{"compound": "gas-phase reaction Ru(C6H6)(chd) → Ru(chd) + C6H6", "system": "chd: 1,3-cyclohexadiene", "method": "a collision-limit estimate on CCSD(T)//PBE0-D3(BJ)", "remark": "not checked against measurements", "log10 of the upper-bound first-order rate constant (s⁻¹) in the high-pressure limit at 200 °C": -17.6, "log10 of the upper-bound first-order rate constant (s⁻¹) in the high-pressure limit at 300 °C": -11.3, "log10 of the upper-bound first-order rate constant (s⁻¹) in the high-pressure limit at 400 °C": -6.8}
{"compound": "a-InZnO (In:Zn = 1:1)", "system": "In atom (bonded to 6 O; 2.62 Å from the defect) at interstitial H (charge -1; as a hydroxyl; nearest metals Zn at 2.3 Å, In at 2.5 Å, In at 2.6 Å, In at 2.8 Å and In at 2.8 Å)", "method": "r2SCAN", "remark": "such values missed their lab check, which had only other elements; a learned potential made the glass; metals trap two of the electrons, and in HSE06 such forms are almost never as stable as charge +1; includes a lasting rearrangement of the glass", "C_Q(¹¹⁵In) [MHz]": -195, "electric field gradient asymmetry parameter": 0.39}
{"compound": "Al(acac)(CH3)2 adsorbed on Al-terminated θ-CuAl2(001)", "system": "acac: acetylacetonate", "method": "detailed balance with unit sticking on r²SCAN+rVV10//rev-vdW-DF2", "remark": "the same calculation in rev-vdW-DF2 missed its lab check on binding energies", "log10 of the rate constant for desorption in s⁻¹ at 200 °C": -0.4, "log10 of the rate constant for desorption in s⁻¹ at 300 °C": 3.2, "log10 of the rate constant for desorption in s⁻¹ at 400 °C": 5.7}
{"compound": "aqueous complexation reaction [Ru(H₂O)₆]3+ + C₂H₃N = [Ru(C₂H₃N)(H₂O)₅]3+ + H₂O", "system": "ligand, in any protonation state: acetonitrile", "method": "ωB97M-V/C-PCM//B3LYP-D4 with no outer waters", "remark": "the same calculation in ωB97M-V/SMD missed its lab check", "base-10 logarithm of the binding constant K at 25 °C": 6.1}
{"compound": "amorphous InGaZnO_x (In/Ga/Zn molar ratio 5/1/3)", "system": "In atom (bonded to 5 O; to 6 O without the defect; 3.20 Å from the defect) at interstitial H (charge -1; as a hydroxyl; nearest metals Zn at 2.6 Å, In at 2.8 Å, In at 2.9 Å, In at 3.1 Å and In at 3.1 Å)", "method": "r2SCAN", "remark": "not checked against measurements; a learned potential made the glass; metals trap two of the electrons, and in HSE06 such forms are almost never as stable as charge +1; includes a lasting rearrangement of the glass; without the cell's charged background, about 0.2 eV higher per unit of positive charge; with the core hole its sign may differ", "initial-state In 1s core-level binding energy shift relative to the In average in the defect-free film [eV]": -0.28, "initial-state In 1s core-level binding energy shift relative to the same atom in the defect-free structure [eV]": -0.33}
{"compound": "Co/Si-terminated (100) face of CoSi exposed in turn to Co(acac)2, SiHCl₃ and H₂ during thermal ALD of CoSi", "system": "doses: 10 Pa for 2 s then 100 Pa for 10 s then 100 Pa for 10 s, with 5 s purges, acac: acetylacetonate", "method": "a mean-field microkinetic model on rev-vdW-DF2 (worse than guessing on published processes)", "remark": "this model missed its lab check; growth from the precursor alone may be false; the model has no sink for the precursor's carbon, so any that stays limits growth; some by-products' volatility is assumed; by-products leave only because the model's crowding weakens their binding; self-limited growth", "net Co growth per cycle at 400 °C [atoms/nm²]": 1.4, "net Si growth per cycle at 400 °C [atoms/nm²]": 1.4}
{"compound": "freestanding (112)-oriented tetragonal ZrO₂ (P42/nmc) thin film with a thickness of 8 cation layers", "system": "surface cell repeated 1 by 2, nothing adsorbed, indexed using cell edges of 3.6, 3.6 and 5.2 Å", "method": "r²SCAN+rVV10", "remark": "not checked against measurements; it may have no barrier to the lower form; only metastable", "avg. cation Bader charge, cation layer no. 1 from higher-vacuum-level surface [e]": 2.60, "avg. cation Bader charge, cation layer no. 2 from higher-vacuum-level surface [e]": 2.65, "avg. cation Bader charge, cation layer no. 3 from higher-vacuum-level surface [e]": 2.69, "avg. cation Bader charge, cation layer no. 4 from higher-vacuum-level surface [e]": 2.69, "avg. cation Bader charge, cation layer no. 5 from higher-vacuum-level surface [e]": 2.68, "avg. cation Bader charge, cation layer no. 6 from higher-vacuum-level surface [e]": 2.69}
{"compound": "Ga–Sb bond oxidation in Ga(OH)₂(H₂O)-SbH₂ (GaSb cluster model) by aqueous H₂O₂", "system": "stepwise oxidative pathway, 1 M etchant, 3 added explicit waters", "method": "ωB97M-V/SMD//B3LYP-D4", "remark": "this method missed its lab check; B3LYP-D4 and ωB97M-V disagree, so the saddle may be misplaced; probably too high, as this functional overestimates saddles with a long O-O bond; the metal has fewer neighbors than in many solids, so may react far more easily than its film; the metal may hold too few waters; ωB97M-V's barriers on metals are below measured ones", "gas-phase electronic contribution to the activation free energy at 25 °C [kJ/mol]": -36.1, "solvation contribution to the Gibbs free energy of activation (implicit solvent, 25 °C) [kJ/mol]": 82.7, "ΔZPE‡ at 25 °C [kJ/mol]": 2.9, "thermal enthalpy contribution to ΔG‡ at 25 °C [kJ/mol]": -3.3, "entropy term (-TΔS) of the free energy barrier at 25 °C [kJ/mol]": 62.3}
{"compound": "H-transfer step from adsorbed CHC(CF₃)O to the Ru(0001) surface, CHC(CF₃)O* → CC(CF₃)O* + H*", "method": "optB88-vdW//rev-vdW-DF2", "remark": "not checked against measurements", "reaction energy relative to isolated adsorbed species, without coadsorbate interactions [eV]": -0.11}
{"compound": "a-HfO₂ (6.7 OH/nm²)", "system": "reaction O-H* + MoO2Cl2 → O-MoO2Cl* + HCl at a full inhibitor layer of aniline (bound by aniline + OH* → C6H6N* + H2O; 4.2 per nm²), 1.19 nm² surface unit cell", "method": "optB88-vdW//r²SCAN+rVV10", "remark": "not checked against measurements; an unconfirmed saddle; one patch of a glass that a learned potential made", "TS energy relative to separated reactants [eV]": 0.08, "E_TS − E_IS, with the adsorbed state as initial state (IS) [eV]": 0.66, "increase in TS energy caused by the inhibitor, relative to the uninhibited surface, each at its best site [eV]": 1.05}
{"compound": "amorphous InGaZnO₄ quenched at 3 K/ps", "system": "Zn atom (bonded to 5 O at 1.93 to 2.22 Å), quenched sample no. 3, free of defects", "method": "LAK on r²SCAN geometries", "remark": "such values missed their lab check; a learned potential made the glass", "⁶⁷Zn NQCC (C_Q) [MHz]": -26.0}
{"compound": "pair of neutral N and Ga atoms in vacuum", "system": "lowest electronic state found, relative to the separated-atom limit", "method": "scalar-relativistic ωB97M-V", "remark": "not checked against measurements", "V(r = 1.5 Å) [eV]": -0.184, "V(r = 1.6 Å) [eV]": -1.290}
{"compound": "an isolated pair of neutral N and Cl atoms", "system": "lowest electronic state found, relative to the separate atoms", "method": "scalar-relativistic PBE0", "remark": "not checked against measurements", "V(r = 0.8 Å) [eV]": 68.18, "V(r = 0.9 Å) [eV]": 36.39, "V(r = 1 Å) [eV]": 18.17, "V(r = 1.1 Å) [eV]": 7.924, "V(r = 1.2 Å) [eV]": 2.271, "V(r = 1.3 Å) [eV]": -0.749}
{"compound": "atomic C adsorbate/W(110) system", "method": "RPBE//rev-vdW-DF2", "remark": "the same calculation in rev-vdW-DF2 missed its lab check", "reaction energy of formation from gaseous CH₄ and gaseous H₂ [eV]": 1.11}
{"compound": "gas-phase reaction Si(CH3)3(OCH(CH2N(CH3)2)(CH3)) → Si(CH3)3(OC(CH2)(CH3)) + HN(CH3)2", "method": "r²SCAN-D4//PBE0-D3(BJ)", "remark": "not checked against measurements", "molar enthalpy of reaction at 298 K [kJ/mol]": 56.6}
{"compound": "MoO₂NCl* dissociation to MoO₂N* and Cl* on the Mo/N termination of β-Mo₂N(001)", "method": "r²SCAN+rVV10//rev-vdW-DF2", "remark": "the same calculation in rev-vdW-DF2 missed its lab check", "transition-state energy relative to the adsorbed reactant [eV]": 0.13}
{"compound": "bare Cu(100) surface", "system": "ordered monolayer of the phosphonic acid C18H39O3P (R-PO(OH)2 → RPO3* + H2, R = octadecyl), grafting density 3.94 molecules/nm², 1 per simulation cell", "method": "r²SCAN+rVV10 on rev-vdW-DF2 geometries", "remark": "this kind of calculation missed its lab check; such changes were mostly too negative", "ΔΦ [eV]": -0.01}
{"compound": "gaseous tris(dimethylamido)bismuth (Bi(NMe2)3)", "system": "Bi atom (bonded to 3 N), isolated gas-phase molecule", "method": "PBEsol ΔSCF on r²SCAN+rVV10 geometries", "remark": "its lab check passed, but lacked some of these elements", "core-level Bi 4f7/2 binding-energy shift (relative to Bi bonded to 3 C in gaseous BiMe3) [eV]": 0.29}
{"compound": "the gas-phase reaction PbEt → Pb + Et", "method": "r²SCAN-D4//PBE0-D3(BJ)", "remark": "spin-orbit coupling is treated only roughly", "bond dissociation enthalpy, ΔH_298 [kJ/mol]": 106.2}
{"compound": "gas-phase reaction La(iPr)3 → LaH(iPr)2 + propene", "method": "ωB97M-V//PBE0-D3(BJ)", "remark": "not checked against measurements; the saddle lies below the separated products", "single-step enthalpy barrier at 298 K [kJ/mol]": 64.4, "activation Gibbs energy ΔG‡ at 298 K and 1 bar for a single step [kJ/mol]": 65, "activation Gibbs energy ΔG‡ at 500 K and 1 bar for a single step [kJ/mol]": 65, "activation Gibbs energy ΔG‡ at 700 K and 1 bar for a single step [kJ/mol]": 65}
{"compound": "Zn₅La", "space_group": "#191", "system": "relaxed using the r2SCAN functional", "method": "LAK", "v_F (Fermi-surface average) [×10⁵ m/s]": 6.76}
{"compound": "Ti₃SiC₂", "space_group": "#194", "system": "W diffusing interstitially", "method": "r2SCAN", "Q_B(W, TS) from Bader charge analysis [e]": -0.70, "m_W at the TS [Bohr magnetons]": 0.0, "relaxation volume at the saddle point [Å^3]": 15.9, "shortest W–Si separation in the transition-state geometry [angstrom]": 2.42, "shortest W–Ti separation in the transition-state geometry [angstrom]": 2.52}
{"compound": "α-Al₂O₃", "space_group": "#167", "system": "Cu_Al, relaxed off-site Cu configuration, -2 charge state", "method": "HSE06", "Cu self-force constant along the softest principal axis [eV/Å²]": 2.9, "intermediate principal on-site spring constant k_mid of copper [eV/Å²]": 12.9, "on-site force constant of Cu along the stiffest direction [eV/Å²]": 12.9}
{"compound": "B-Nb2O5", "space_group": "C2/c", "system": "Ru on Nb's site, with the pure elements as reservoirs", "method": "r²SCAN with HSE06 band edges", "remark": "not checked against measurements", "formation energy ΔE_f with the Fermi level at the center of the bandgap [eV]": 7.00, "defect charge state q (E_F at midgap) [e]": 0.00}
{"compound": "Hf2CoP", "space_group": "P21/m", "system": "r2SCAN structure, axes b < a < c", "method": "r²SCAN + SOC", "v_F (Fermi-surface average) [×10⁵ m/s]": 3.71}
{"compound": "Y_Hf + V_O complex at the (010)-plane 180° domain wall in Pca2₁ orthorhombic HfO₂", "system": "tetragonal order retained and polar layers in registry across the DW, defect charge +1, sites (0, 0, 0) and (0.25, -0.25, 0.25) of the nonpolar reference cell, O site coordination 3, 1 pair/53 Å² of DW, DW propagation by intra-tetrahedral O displacement", "method": "r²SCAN+rVV10", "remark": "not checked against measurements", "clean-wall barrier for an equal wall area [eV]": 0.264}
{"compound": "a single Ru adatom on Si(100)-(2×1), with one H on each dimer atom", "system": "including any reaction with the surface", "method": "PBEsol", "remark": "the same calculation in r2SCAN+rVV10 missed its lab check; an atom lies within the surface; it reacts with the surface, and a lower structure may well be missing", "adatom binding energy E_b, free-atom reference (positive = bound) [eV]": 5.66}
{"compound": "aniline adsorbed on 4H-SiC(0001), with one OH on each top Si atom", "system": "adsorbed without dissociation, 1.02/nm²", "method": "ωB97M-V//r²SCAN+rVV10", "remark": "not checked against measurements; an idealized termination", "adsorbate binding energy E_b (more negative = stronger binding) [eV]": -0.67}
{"compound": "the reaction Ir(C2H4)(CO)3* → Ir(CO)3* + C2H4* on Ir(111)", "method": "RPBE//rev-vdW-DF2", "remark": "a ligand is bound by another atom than usual; an earlier saddle may be higher", "transition-state energy relative to the adsorbed reactant [eV]": 1.09}
{"compound": "second transition state in the aqueous oxidation of the Si-Si bond of Si(SiH3)2(OH)-SiH3 (a cluster model of silicon) by H2SO5", "system": "3 further explicit waters, etchant at 1 mol/L, its parts already together, multistep oxidation; at this point: Si-O forms, Si-Si breaks, O-O breaks and H transfer", "method": "ωB97M-V/SMD//B3LYP-D4", "Wiberg bond order between the central Si and the leaving Si": 0.83, "IAO net charge q(Si) of the central atom [e]": 0.66, "IAO charge on the leaving Si [e]": 0.36}
{"compound": "organosilicate glass (SiCOH) with CH2 as a quarter of its bridges (modelled as Si32C16O48H32)", "system": "one Ne atom, at one cell's lowest site, centred 2.56 Å from the nearest atom of the undisturbed glass, closest contact Ne to H 2.60 Å, at rest", "method": "r²SCAN+rVV10", "remark": "the glass is a bond-switching model", "rigid-host harmonic ω_max of the guest [cm⁻¹]": 90, "2nd largest harmonic wavenumber of the guest species with the host immobilized [cm⁻¹]": 50, "harmonic wavenumber ν̃ of the 3rd highest guest mode in a rigid glass matrix [cm⁻¹]": 40}
{"compound": "gas-phase reaction AlCl2(OMe) → AlHCl2 + HCHO", "method": "ωB97M(2)//PBE0-D3(BJ)", "remark": "not checked against measurements; the saddle lies below the separated products", "single-step enthalpy barrier at 298 K [kJ/mol]": 182.2}